DFT results

Compound	Symmetry	Case	Method	Remark	Result
cubic indium sesquioxide	-	Ti_{In}–C_{O} complex, In site (6 × O, 2.13–2.23 Å), q = +1	r2SCAN	-	Bader charge of O (one atom 1.5 Å from the defect's centre) -1.15 e; Bader charge of O (one atom 2.3 Å from the defect's centre) -1.28 e; Bader charge of O (one atom 2.4 Å from the defect's centre) -1.28 e; Bader charge of O (one atom 2.5 Å from the defect's centre) -1.29 e; Bader charge of O (one atom 2.9 Å from the defect's centre) -1.29 e; Bader charge of In (mean over 2 atoms 3.0 Å from the defect's centre, the lower in value of 2 sorts there) 1.79 e
fluorite calcium fluoride	-	v_{F}–v_{F} complex, charge 0, atom: F with 4 Ca at 2.33 to 2.41 Å, 2.6 Å from the defect	HSE06 ΔSCF on r²SCAN geometries	such values missed their lab check, which had only other elements; less sure, as charge may have moved towards the hole	core-level F 1s binding-energy shift (relative to the perfect crystal) -0.25 eV
reaction Ir(C2H4)2(acac)(g) → Ir(s) + 2 CH2CO(g) + 2 C2H4(g) + 1/2 C2H2(g) + H2(g)	-	acac: acetylacetonate	ωB97M(2) with measured sublimation enthalpies	the same calculation in ωB97M-V missed its lab check	reaction enthalpy at 298 K 4.42 eV
amorphous indium gallium zinc oxide with an atomic ratio of In:Ga:Zn = 1:2:1	-	O atom (bonded to 1 In, 1 Ga and 1 Zn; 3.30 Å from the defect) at an O vacancy holding one H (charge +1; as H on metal; the missing O was bonded to 1 In and 2 Ga; nearest metals Ga at 1.8 Å, Ga at 2.2 Å, In at 3.3 Å, In at 3.4 Å and Ga at 3.5 Å)	r2SCAN	such values missed their lab check; a learned potential made the glass	quadrupole coupling C_Q of ¹⁷O 3.83 MHz; field-gradient asymmetry η 0.60
palladium silicide	No. 189	Ta_{Si}, most stable of the symmetry-inequivalent sites	r2SCAN	-	Bader charge of Ta 1.62 e; magnetic moment of Ta 0 μB; relaxation volume 8.8 Å³; shortest Ta-Pd distance 2.55 Å; shortest Ta-Si distance 3.05 Å
wurtzite GaN	P63mc	As on N's site next to Li on Ga's site, charge +1, spin 1/2, about C1 symmetry, nucleus: Ga with 4 N at 1.90 to 1.97 Å, 3.22 Å from the atom with the most spin	DD-PBE0 on HSE06 geometries	a lower, rearranged state exists	quadrupole coupling eQVzz/h of ⁶⁹Ga -14.3 MHz; net spin on the atom (in its Voronoi cell) -0.002 electrons
HZO	No. 7	Y_{Zr}–Ti_{Hf} complex, polar orthorhombic phase, Hf and Zr in alternate (001) planes, charge 0, spin 1/2, about C1 symmetry, nucleus: Y with 8 O at 2.16 to 3.02 Å, part of the defect, 2.38 Å from the atom with the most spin	DD-PBE0 on HSE06 geometries	hardly checked against measurements for such a metal; a lower, rearranged state exists; the isotropic part lacks core polarization	isotropic ⁸⁹Y hyperfine coupling a 0.56 MHz; axial ⁸⁹Y hyperfine coupling b (A∥ = a + 2b) -0.47 MHz
α-cristobalite SiO2(101) surface with 4.9 single silanol groups per nm²	-	band of the C-C stretch of CH bonded to two C and Ru (mixed with the bend of CH bonded to two C and Ru; scissor of CH2 bonded to two C; the higher in wavenumber of 2 such; one mode per cell) at the reacting site after the step Ru(chd)(CO)3 → Ru(chd)(CO)2* + CO (chd = 1,3-cyclohexadiene), simulation cell of 1.6 nm²	rev-vdW-DF2	not checked against measurements; the product may have lower forms	infrared intensity (per cell, field normal to the surface) 0.5 km/mol
CH2CHCH2-precovered Mo(110) (2.7 CH2CHCH2 per nm²) with adsorbed CH3CHOH	-	A = 1.12 nm²	optB88-vdW//rev-vdW-DF2	the same calculation in rev-vdW-DF2 missed its lab check on clean surfaces	formation energy (against CH4(g), H2O(g) and H2(g)) 1.30 eV; change in adsorption energy from the clean surface (positive if weaker) 0.33 eV
reaction Ru(dmbd)(CO)3* → Ru(dmbd)(CO)2* + CO* on Ru(10-15) precovered with 11.8 H per nm²	-	1.69 nm² cell, dmbd: 2,3-dimethylbutadiene	optB88-vdW//rev-vdW-DF2	the same calculation in rev-vdW-DF2 missed its lab check on clean surfaces' barriers	energy of the transition state relative to the gas-phase reactant -2.31 eV
amorphous indium gallium zinc oxide with an atomic ratio of In:Ga:Zn = 1:1:2	-	In atom (bonded to 6 O; 3.85 Å from the defect) at an O vacancy with one H 2.1 Å away (charge -1; as H on metal; the missing O was bonded to 2 Ga and 1 Zn; the metals nearest to the vacant site are Ga at 1.4 Å, Ga at 1.4 Å, Zn at 2.1 Å, In at 3.1 Å and Zn at 3.1 Å)	HSE06 on r²SCAN geometries	such values missed their lab check, which had only other elements; a learned potential made the glass; metals trap two of the electrons, and in HSE06 such forms are almost never as stable as charge +1	quadrupole coupling C_Q of ¹¹⁵In 325 MHz
boron nitride	No. 216	Mn_{B}, chemical potentials referenced to the elemental phases	HSE06	a hybrid suits this metal reservoir poorly; not checked against measurements	formation energy with Fermi level in mid gap 6.59 eV; most stable charge with Fermi level in mid gap -1 e; formation energy with Fermi level at valence band top (charge +2) 4.52 eV; formation energy with Fermi level at valence band top (charge +1) 4.85 eV; formation energy with Fermi level at valence band top (charge 0) 6.60 eV; formation energy with Fermi level at valence band top (charge -1) 9.48 eV
the gas-phase protolysis TiH2I2 + H2 → TiH3I + HI	-	-	ωB97X-D3(BJ)	-	Ti-H distance (new bond in the first product) 1.68 Å; Ti-H Mayer bond order (new bond in the first product) 0.97; Hirshfeld charge on the Ti in the first product 0.46 e; H-I distance (new bond in the second product) 1.61 Å; H-I Mayer bond order (new bond in the second product) 0.99
the reaction Ta(CH3O)2(NH2)* + H* → Ta(CH3O)(NH2)* + CH3OH* on N-terminated ε-TaN(10-11)	-	-	harmonic transition-state theory on optB88-vdW//rev-vdW-DF2	the same calculation in rev-vdW-DF2 missed its lab check on barriers; probably too high; only an estimate, as no saddle converged	log10 of the forward rate constant in s⁻¹ (200 °C, per site at unit coverages) -2.1; log10 of the forward rate constant in s⁻¹ (300 °C, per site at unit coverages) 0.9; log10 of the forward rate constant in s⁻¹ (400 °C, per site at unit coverages) 3.0; log10 of the backward rate constant in s⁻¹ (300 °C, per site at unit coverages) 13.1
gas-phase insertion TaH3Cp2 + SiHCl → TaH2(SiH2Cl)Cp2	-	-	PW6B95-D3(BJ)//ωB97X-D3(BJ)	the same calculation in ωB97M-V missed its lab check on activation energies	activation enthalpy at 298 K (from separated reactants, singlet path) -101.2 kJ/mol
aniline adsorbed on fluorinated wurtzite ZnO(0001), with 5.6 bridging F per nm²	-	non-dissociative adsorption, θ = 0.92 nm⁻²	RPBE-D3//r²SCAN+rVV10	not checked against measurements; the slab has an unscreened polarization field; a bond of the surface opens	adsorption energy (negative if bound) -2.02 eV
1T-hafnium disulphide	-	Bi_{S}	r²SCAN+rVV10	the spin is unsure	local moment on the Bi atom (charge +4, in its PAW sphere) 0.20 μB; local moment on the Bi atom (charge +1, in its PAW sphere) 0.81 μB; local moment on the Bi atom (charge 0, in its PAW sphere) 0.43 μB
amorphous oxide of In and Zn in the atomic ratio 1:5	-	Zn atom (with a share of the trapped electrons; neighbours O at 1.93, 2.05 and 2.25 Å; nearest metal Zn at 2.44 Å; 1.53 Å from the defect) at an O vacancy (charge 0; the missing O was bonded to 1 In and 3 Zn; nearest metals Zn at 1.5 Å, Zn at 2.0 Å, Zn at 2.4 Å, In at 2.5 Å and Zn at 3.1 Å)	r2SCAN	a learned potential made the glass	gain of s electrons in the atom's sphere (relative to the same atom without the defect) 0.09
an O vacancy near the interface of amorphous SiO2 on β-Ga2O3(010)	-	4.3 Å into the amorphous SiO2 from interface 1, at a site bonded to 2 Si	TASK	one site in one model; a metastable level in HSE06; the same calculation in HSE06 missed its lab check	transition level above valence band of β-Ga2O3 (+1/0) 0.70 eV
gaseous Mn(C6H5O)(CO)3 (C6H5O has SMILES [O-]C=C1C=CC=C1)	-	from the crystalline phase in P21/c with Z_prim = 4	rev-vdW-DF2	-	dipole moment 4.67 D; lowest harmonic wavenumber 27 cm-1; mean Mn-C bond length 2.008 Å
single O vacancy near where Al2O3 meets the In-terminated (001) face of InAs	-	0.4 Å into the amorphous Al2O3 from interface 1, the upper cation-terminated (001) face of InAs against Al2O3, total charge +1, reaction: H in the O vacancy → the vacancy + H on a nearby anion	HSE06	one path at one site in one model; an end point may not be fully relaxed; not checked against measurements	forward barrier 1.70 eV; reverse barrier 1.14 eV; reaction energy (final less initial state) 0.56 eV
Mg-alloyed rock-salt BaO containing 1 Mg in place of Ba per 16 formula units	-	equilibrium R3m lattice, pseudocubic axes a, b, c from shortest to longest	LDA	not checked against measurements; includes local shifts around the defects	mean polar displacement of Ba along a 0.059 Å; mean polar displacement of Ba along b 0.059 Å; mean polar displacement of Ba along c 0.059 Å
La2O3 with an amorphous structure	-	reaction La-O + HBr → La-Br + H-O of one molecule with one La-O bond, for one 2.48 Å bond chosen as representative, with 7 O around the La under attack and 4 La around the leaving O, at 93°, 98° and 103° to the bond	PBE0-D3(BJ) on r²SCAN+rVV10 geometries	a learned potential made the glass	calculated gap of the cell at Γ (before the molecule comes) 5.51 eV
zircon-type ZrSiO4	-	v_{Si}–P_{Si} complex, charge-state-specific ground-state geometry	DD-r²SCAN	the supercell may bias an open shell's anisotropy; not checked against measurements	lowest principal value of the elastic dipole (positive if it expands the crystal) (charge 0) 1.6 eV; middle principal value of the elastic dipole (positive if it expands the crystal) (charge 0) 3.0 eV; highest principal value of the elastic dipole (positive if it expands the crystal) (charge 0) 12.0 eV
single W adatom on Au-substituted Cu(111) (Au in 1/4 of the top layer)	-	-	transition-state theory on r²SCAN+rVV10	not checked against measurements; the added element's arrangement is assumed; the prefactor is assumed, and may be tenfold off	rate per path of exchange with a surface atom (25 °C) 0.29 s⁻¹; rate per path of exchange with a surface atom (100 °C) 110 s⁻¹; rate per path of exchange with a surface atom (250 °C) 86000 s⁻¹; rate per path of exchange with a surface atom (400 °C) 3.6e+06 s⁻¹
Al-terminated NiAl(100) with an adlayer of CO	-	A = 1.0 nm²	rev-vdW-DF2	not checked against measurements	mean adsorption energy per adsorbate (negative if bound) (1.0 per nm²) -1.83 eV; mean adsorption energy per adsorbate (negative if bound) (3.0 per nm²) -1.72 eV; mean adsorption energy per adsorbate (negative if bound) (4.0 per nm²) -1.69 eV; mean adsorption energy per adsorbate (negative if bound) (5.0 per nm²) -1.52 eV; mean adsorption energy per adsorbate (negative if bound) (10.0 per nm²) -1.02 eV; mean adsorption energy per adsorbate (negative if bound) (12.1 per nm²) -0.95 eV
Ge–H bond breaking by F⁻ attack on Ge(GeH3)(SiH3)2-H in water (cluster model for SiGe)	-	with 3 extra water molecules treated explicitly, 1 mol L⁻¹ etchant, direct pathway involving no adduct	r²SCAN-D4/SMD//B3LYP-D4	this method missed its lab check; the change with temperature is unreliable; ωB97M-V's barriers for Ge and SiGe are far above those from measured etch rates	log10 of the Eyring rate per bond in s⁻¹ (80 °C, 1 mol/L of etchant) -13.7
crystalline GaP (F-43m) containing 6.25 Se_P impurities per hundred P sites (1.5×10²¹ cm⁻³)	-	periodically repeated neutral dopants, lattice constants fixed at the undoped r2SCAN values	r2SCAN	not checked against measurements; rough, as the carriers share unlike valleys	mean linear lattice strain if the cell were freed 0.303 %; linear lattice strain per dopant density 1.97 Å³; calculated change in the band gap from the dopants' lattice strain alone 0.015 eV
amorphous indium gallium zinc oxide with an atomic ratio of In:Ga:Zn = 1:3:2	-	H atom (neighbours Zn at 1.72 Å (which has 3 O), Zn at 1.75 Å (3 O); nearest O at 2.71 and 2.80 Å) at an O vacancy holding two H (charge 0; as two H on metals; the missing O was bonded to 1 Ga and 3 Zn; nearest metals Zn at 1.7 Å, Zn at 2.0 Å, Ga at 2.3 Å, Zn at 2.9 Å and Ga at 3.2 Å)	r2SCAN	such values missed their lab check, which had only other elements; a learned potential made the glass	quadrupole coupling C_Q of ²H -0.038 MHz; field-gradient asymmetry η 0.88
InGaZnO4 quenched into the amorphous state at 3 K ps⁻¹	-	O atom (bonded to 1 In, 1 Ga and 1 Zn; 3.12 Å from the defect) at an O vacancy (charge +2; the missing O was bonded to 2 Ga and 2 Zn; nearest metals Ga at 2.1 Å, Zn at 2.2 Å, Zn at 2.3 Å, Ga at 2.4 Å and In at 3.4 Å)	r2SCAN	not checked against measurements; a learned potential made the glass; without the cell's charged background, about 0.2 eV higher per unit of positive charge; with the core hole its sign may differ	initial-state O 1s binding-energy shift (relative to its element's mean in the defect-free film) 0.05 eV; initial-state O 1s binding-energy shift (relative to the same atom without the defect) 0.31 eV
Sn(OH)Cl + H2O → Sn(OH)2 + HCl (gas-phase protonolysis)	-	-	PBE0-D3(BJ)//ωB97X-D3(BJ)	-	reaction enthalpy at 298 K 69.8 kJ/mol
the aqueous cleavage of the Si-Si bond of SiH3-SiH3 (a cluster model of silicon) by NH2O⁻	-	3 further explicit waters, etchant at 1 mol/L, associative path	LC-ωPBE-D3(BJ)/SMD//B3LYP-D4	this method missed its lab check; the change with temperature is unreliable	log10 of the Eyring rate per bond in s⁻¹ (80 °C, 1 mol/L of etchant) 2.8